WC gives the (100) face of ordered Cs0.75Na0.25Te (Immm, No. 71) (film thickness 8.6 Å) an electron work function of 2.71 eV. r2SCAN gives the (100) surface of Ca4Sb2N (I4/mmm) (7.1 Å film) an electron work function of 3.47 eV.